Calculated properties

We ran DFT (PBEsol) on oxygen atoms inserted at random interstitial positions in Co2Si [Pnma, #62] (6.2 per 100 lattice sites, begun with parallel moments) and found that its smallest nearest-neighbour separation between oxygen atoms is 3.59 Å, its d_min(O–Si) is 1.77 Å, its d_min(O–Co) is 1.95 Å, its smallest nearest-neighbour separation between silicon atoms is 2.76 Å, its d_min(Si–Co) is 2.16 Å and its smallest nearest-neighbour separation between cobalt atoms is 2.33 Å. When gaseous Hf(vinyl)(NMe2)3 (name: tris(dimethylamido)(vinyl)hafnium) is calculated with binary-encounter-Bethe (BEB) theory on Hartree-Fock orbitals with an ωB97M-V threshold (remark: not checked against measurements), the Maxwell-averaged electron ionisation rate coefficient ⟨σv⟩ at Te = 2 eV is 1.4e-15 m³/s, the Maxwell-averaged electron ionisation rate coefficient ⟨σv⟩ at Te = 3 eV is 8.6e-15 m³/s, the Maxwell-averaged electron ionisation rate coefficient ⟨σv⟩ at Te = 5 eV is 4.8e-14 m³/s and the Maxwell-averaged electron ionisation rate coefficient ⟨σv⟩ at Te = 10 eV is 2.3e-13 m³/s. When the reaction Ir(acac)(CO)2* + O* → Ir(CO)2* + CH3C(O)2CHC(CH3)O* on Ir(111) precovered with 5.0 O per nm² (1.61 nm² cell, acac: acetylacetonate) is calculated with harmonic transition-state theory on rev-vdW-DF2 (remark: this method missed its lab check on clean surfaces' barriers; the barrier may be too high, as the path starts above the reactants' lowest state; only an estimate, as no saddle converged; may be too fast, as any rise to the separated fragments isn't counted), the log10 k_fwd (s⁻¹ per site, unit coverages) at 200 °C is -6.5, the log10 k_fwd (s⁻¹ per site, unit coverages) at 300 °C is -3.0 and the log10 k_fwd (s⁻¹ per site, unit coverages) at 400 °C is -0.5. We ran r2SCAN meta-GGA on GaSb [F-43m, #216] (in tension along [110], other stresses relaxed) and found that its lateral strain in the [001] direction at 1% elongation is -0.4 %, its lateral strain in the [001] direction at 2.5% elongation is -1.0 %, its lateral strain in the [001] direction at 5% elongation is -2.2 %, its lateral strain in the [001] direction at 7.5% elongation is -3.3 %, its lateral strain in the [001] direction at 10% elongation is -4.5 % and its lateral strain in the [001] direction at 12.5% elongation is -5.7 %. When the etch step (*N)2(*NH)Si(OH) + HF(g) + NH3(g) → (*N)2SiF(OH)···*NH2 + NH3(g) (HF adding across the Si-N back bond (to *NH), with NH3 as the proton's relay) on β-Si3N4(0001) surface with 6.0 OH groups and 6.0 NH groups per nm² (1.50 nm² cell) is calculated with HSE06-D3(BJ)//r2SCAN+rVV10 with a CCSD(T) cluster correction (remark: r2SCAN+rVV10 missed its lab check on barriers; a higher saddle may lie on the way; a lower path may exist; the saddle covers only a later part of the step; the saddle covers only part of the step; the surface is metastable, as it has a lower form), the backward barrier from a reaction intermediate is 0.93 eV. When the reaction Cl* + H* → HCl(g) (recombinative desorption) at the two atoms of one dimer (Si-Cl and Si-H) on 3C-SiC(001)-2×1, otherwise covered with H (1.52 nm² cell) is calculated with HSE06-D3(BJ)//r2SCAN+rVV10 (remark: not checked against measurements), the reaction energy to the separated products is 4.10 eV. When the aqueous conversion of [Cu(C6H15NO3)(H2O)]²⁺ (trigonal bipyramidal, doublet, ligand bound by 3 alcohol OH and 1 amine N, protonated at coordinated alcohol O ×3) to [Cu(C6H15NO3)(H2O)2]²⁺ (octahedral, doublet, ligand bound by 3 alcohol OH and 1 amine N, protonated at coordinated alcohol O ×3) (balanced by liquid water; ligand, in any protonation state: triethanolamine) is calculated with PBE0-D3(BJ)/SMD//B3LYP-D4 with no outer waters (remark: not checked against measurements; a structure keeps a stray imaginary mode), the standard ΔG at 25 °C is 4.2 kJ mol⁻¹. We ran HSE06 ΔSCF on r2SCAN+rVV10 geometries on an O atom (bonded to C and Hf; one of 2 alike) of intact adsorbed Hf(OtBu)4 on hydroxylated (-111) face of monoclinic-phase HfO2 bearing 2.3 terminal and 2.3 bridging OH groups per square nanometer (coverage 0.57 per nm²) (remark: not checked against measurements) and found that its core-level O 1s binding-energy shift (relative to O bonded to C and Hf in gaseous Hf(OtBu)4) is -0.79 eV. We ran PBEsol ΔSCF on r2SCAN+rVV10 geometries on a C atom (in C2H7O3Si; bonded to 3 H and O; one of 2 alike) of the adsorbed product of the step O-Si(OMe)3* + H2O → O-Si(OH)(OMe)2* + MeOH (earlier: Si(OMe)4 binds at O-H and loses OMe as MeOH) on amorphous SiO2 with 4.1 OH per nm² (coverage 0.69 per nm²) (remark: its lab check passed, but had no case like this; one small patch, and a learned potential made the glass; the surface is metastable, as it has a lower form; the product may have lower forms) and found that its binding energy Eb of the carbon 1s level with respect to the vacuum level of the surface without adsorbates (calibrated to one measured line) is 292.08 eV. When I* on O-precovered, Si-terminated tetragonal WSi2(112) (14.5 O/nm²) (1.24 nm² cell) is calculated with RPBE//rev-vdW-DF2 (remark: the same calculation in rev-vdW-DF2 missed its lab check on clean surfaces; the surface itself rearranges; the layer rearranges into a lower form than its reference; may include a further rebuilding of the surface), the surface binding energy of the adsorbate, Eb (negative if bound) is -1.19 eV and the adsorption energy relative to that on the clean surface (positive = destabilized) is 1.16 eV. When an unsupported 8-cation-layer Hf0.5Zr0.5O2 (001) slab cleaved from the tetragonal P42/nmc phase (indexed on a 3.6 × 3.6 × 5.2 Å cell, Hf and Zr in alternate planes, with 2 H2O taken up on each face per 26 Å² cell) is calculated with one-shot HSE06 on r2SCAN+rVV10 orbitals and geometries (remark: not checked against measurements; it may have no barrier to the lower form; sensitive to the arrangement of H; only metastable), the shift in bulk-based ionization potential from the bare-slab value (averaged over both surfaces) is -2.44 eV. When SiCl3CH3 adsorbed on Ni/Si-terminated NiSi(010) (axes b < a < c) is calculated with rev-vdW-DF2 (remark: this method missed its lab check), the surface binding energy of the adsorbate, Eb (negative if bound) is -0.43 eV and the energy of formation from CH4(g), SiH4(g), HCl(g) and H2(g) is -2.81 eV. When substitutional Co on Mo sites at the (114)[1-10] symmetric tilt grain boundary of C11b-MoSi2 (one solute atom per 0.81 nm²) is calculated with DFT (PBEsol) (remark: not checked against measurements), the min E_seg vs. substitutional solute in bulk MoSi2 (E_seg < 0: segregation favored) is -1.82 eV. We ran harmonic transition-state theory on rev-vdW-DF2 on the reaction Zr(CH3)* + H* → Zr* + CH4* on Al-terminated D023-ZrAl3(110) (remark: this method missed its lab check on barriers; the saddle is only one stage's, and another may be higher; a lower minimum lies just before the saddle; DFT didn't follow the whole path) and found that its log10 k_fwd (s⁻¹ per site, unit coverages) at 200 °C is 6.4, its log10 k_fwd (s⁻¹ per site, unit coverages) at 300 °C is 7.4 and its log10 k_fwd (s⁻¹ per site, unit coverages) at 400 °C is 8.1. We ran PBE0-D3(BJ)/SMD//B3LYP-D4 on HOCl + SiH3(GeH3) → HCl + SiH3(OGeH3) (in water) (undissociated molecules at 1 mol/L in pure water, no explicit solvent) (remark: checked against only a few measurements) and found that its free-energy change ΔG from reactants to products at 25 °C is -322.3 kJ mol⁻¹. We ran RPBE//r2SCAN+rVV10 on the reaction O-H* + AlMeCl2 → O-AlCl2* + CH4 (first ligand exchange) on hydroxylated α-Al2O3(0001), with 15.3 bridging OH per nm² (1.37 nm² cell) (remark: not checked against measurements) and found that its energy change on reactant adsorption (adsorbed minus separated) is -0.85 eV, its reaction energy from separated reactants to separated products is -2.11 eV, its overall reaction energy at the most favourable site found (isolated reactants → isolated products) is -2.34 eV, its energy change on going from infinitely separated reactants to surface-bound products, before any desorb is -2.00 eV and its desorption energy of the gaseous byproduct is -0.11 eV. We ran r2SCAN ΔSCF on an O atom (of a hydroxyl; neighbours Zn at 2.02 Å (which has 4 O), In at 2.18 Å (6 O), In at 2.37 Å (6 O); H at 0.992 Å; 0.99 Å from the defect) at interstitial H (charge +1; as a hydroxyl; nearest metals Zn at 2.4 Å, In at 2.6 Å, In at 2.7 Å, In at 3.0 Å and In at 3.1 Å) in amorphous In-Zn oxide (In:Zn = 5:1) (remark: a learned potential made the glass; without the cell's charged background, about 0.2 eV higher per unit of positive charge) and found that its oxygen 1s core-level binding energy minus its mean value in the film without defects is 1.46 eV. When an O atom (of a hydroxyl; neighbours Ga at 1.97 Å (which has 4 O), In at 2.21 Å (6 O), In at 2.42 Å (6 O); H at 0.995 Å; 1.0 Å from the defect) at interstitial H (charge +1; as a hydroxyl; nearest metals Ga at 2.3 Å, In at 2.6 Å, In at 2.6 Å, Ga at 2.7 Å and Ga at 2.7 Å) in amorphous InGaO_x (In/Ga = 1/2) (1 eV broadening, energy scale calibrated to ZnO's measured peak) is calculated with LAK with a full core hole on r2SCAN geometries (remark: such values missed their lab check; a learned potential made the glass), the photon energy at which the O K-edge absorption cross section first reaches 0.25 Mb is 533.83 eV, the E_centroid (O K-edge XAS, 528–548 eV) is 539.51 eV, the O K-edge XAS peak position (1st of 2 peaks) is 537.5 eV and the O K-edge NEXAFS peak energy (2nd peak out of 2) is 539.1 eV. We ran PBEsol at r2SCAN's lattice on Ge on Zr's site next to Si on Zr's site in monoclinic ZrO2 [P21/c] (charge +1, C1 symmetry, local vibrational mode: the 2nd highest of 3, mainly a stretch of O-Si) (remark: its lab check passed, but had no case like this) and found that its mode frequency (harmonic) is 851 cm^-1. When gaseous InH2(SiMe3) (name: dihydrido(trimethylsilyl)indium) is calculated with G0W0@ωB97X-D3(BJ)//ωB97X-D3(BJ) (remark: not checked against measurements), the binding energy of occupied level 8 counted down from the HOMO, degenerate levels counted once is 15.8 eV, the binding energy of occupied level 9 counted down from the HOMO, degenerate levels counted once is 22.1 eV, the binding energy of occupied level 10 counted down from the HOMO, degenerate levels counted once is 23.0 eV, the binding energy of occupied level 11 counted down from the HOMO, degenerate levels counted once is 23.8 eV and the binding energy of occupied level 12 counted down from the HOMO, degenerate levels counted once is 24.1 eV. When the decomposition of Ni(PF3)4* to Ni(PF3)3* + PF3* on CH3-covered Al/Ni-terminated NiAl(110) at 7.3 CH3/nm² (1.64 nm² cell) is calculated with harmonic transition-state theory on RPBE//rev-vdW-DF2 (remark: may be too fast, as any rise to the separated fragments isn't counted; the reactant is unbound in this method, so this means little), the log10 k_fwd (s⁻¹) at 200 °C is -0.2, the log10 k_fwd (s⁻¹) at 300 °C is 2.3 and the log10 k_fwd (s⁻¹) at 400 °C is 4.1. We ran r2SCAN meta-GGA on a complex of an aluminum substitutional and an antimony substitutional (AlGe–SbGe) in diamond-cubic Ge [Fd-3m, #227] (in its lowest form at each charge) and found that its relaxation volume in charge state 0 is 13.7 Å^3, its formation energy sensitivity to equibiaxial tensile strain in the (001) plane for the defect with charge 0, ∂E_form/∂ε is -80 meV/%, its lowest slope of formation energy vs. tensile strain among defect orientations, uniaxial stress along [110], charge 0 is -41 meV/% and its maximum ∂E_form/∂ε over orientations, uniaxial tension along [110] with lateral relaxation, charge state 0 is -37 meV/%. We ran rev-vdW-DF2 on the reaction 54/5 CuAl(s) + Al(CH3CH(CH2)CH3)3(g) → 6/5 Cu9Al4(s) + 7/4 Al4C3(s) + 27/4 CH4(g) (remark: this method missed its lab check, putting depositions too far uphill) and found that its reaction energy without zero-point or thermal corrections is -3.31 eV, its Gibbs free energy change at 200 °C for gaseous reactants and products each at 1 bar is -7.25 eV, its Gibbs free energy change at 300 °C for gaseous reactants and products each at 1 bar is -7.94 eV and its Gibbs free energy change at 400 °C for gaseous reactants and products each at 1 bar is -8.63 eV. When the gas-phase dissociative ionization e⁻ + Te(OH)(OtBu) → Te(OH)⁺ + OtBu + 2 e⁻ is calculated with r2SCAN-D4//ωB97X-D3(BJ) (remark: not checked against measurements), the thermochemical threshold at 0 K is 10.85 eV. We ran LAK ΔSCF on r2SCAN geometries on an In atom (neighbours O at 2.09, 2.15, 2.16 and 2.25 Å; H at 1.83 Å; nearest metal Ga at 3.21 Å; 1.83 Å from the defect) at interstitial H (charge -1; as H on metal; nearest metals In at 1.8 Å, In at 3.0 Å, Ga at 3.1 Å, Ga at 3.2 Å and Ga at 3.2 Å) in a-InGaZnO (In:Ga:Zn = 1:4:1) (remark: not checked against measurements; a learned potential made the glass; usually not the lowest form at this charge; includes a lasting rearrangement of the glass; without the cell's charged background, about 0.2 eV higher per unit of positive charge) and found that its indium 3d core-level binding energy minus its mean value in the film without defects is -0.27 eV. When an intermediate of the gas-phase ligand exchange Rh(EtCp)(chd) + AlCl3 → Rh(chd)Cl + Al(EtCp)Cl2 (singlet, with both the old and the new bonds; chd: 1,3-cyclohexadiene) is calculated with PW6B95-D3(BJ)//ωB97X-D3(BJ) (remark: not checked against measurements), the relative enthalpy at 298 K (vs. separated reactants) is -44.4 kJ mol⁻¹. When zinc blende GaN co-doped with 12.5% Li and 25% Si on the cation sites (stress-free, one quasi-random Ga30Si12Li6N48 cell) is calculated with r2SCAN+rVV10 (remark: not checked against measurements), the relative energy (wurtzite phase = 0) is 43.4 meV per formula unit. We ran r2SCAN on HSE06 geometries on a complex of a gold substitutional and a germanium substitutional (AuSi–GeSi) in diamond cubic Si (charge 0, spin 3/2, about C3v symmetry, nucleus: Si with 3 Si at 2.34 Å and 1 Au at 2.42 Å, 2.42 Å from the atom with the most spin, mean of 3 alike) (remark: the ground state is unsure) and found that its Voronoi spin population of the atom is 0.286 electrons. We ran r2SCAN+rVV10//rev-vdW-DF2 on OH adsorbed on Al/Co-terminated CoAl(110) precovered with 6.6 AlCl per nm² (0.91 nm² cell) (remark: the same calculation in rev-vdW-DF2 missed its lab check on clean surfaces; the slab's lower magnetic state isn't used) and found that its formation energy with H2O(g) and H2(g) as reference states is -0.84 eV and its adsorption energy relative to that on the clean surface (positive = destabilized) is 0.24 eV. When an iron interstitial (Fe(i)) in wurtzite GaN (net spin 4 μB at charge +2 and 3 μB at charge +1) is calculated with DD-r2SCAN (remark: such values missed their lab check), the emission FWHM at 0 K for electron capture in charge state +2 is 0.43 eV and the full width at half maximum of the emission band at 0 K for hole capture at charge +1 is 0.39 eV. When Mn on Ga's site at the coherent twin boundary on (111) in GaP [F-43m] (a rotation twin, charge -1) is calculated with PBEsol on rescaled r2SCAN geometries (VASP) (remark: not checked against measurements; uncertain by about 0.005 eV from the potential step across the fault), the dopant segregation energy at the site closest to the fault plane, taken from the side of the polar fault with the lower dopant energy, negative values meaning segregation is favored is -0.013 eV. We ran HISS on the O interstitial near the SiO2/4H-SiC(1-100) interface (0.1 Å into the amorphous SiO2 from interface 2, bonded to 1 C + 2 Si at charge +2, bonded to 2 Si at charge -2) (remark: one site in one model; shallow levels aren't counted; its rebonding leaves an atom further out short of a bond; its depth differs with its charge) and found that its stable charge state q at EF = EV (4H-SiC) is 2 e and its stable charge state at the CBM of 4H-SiC is -2 e.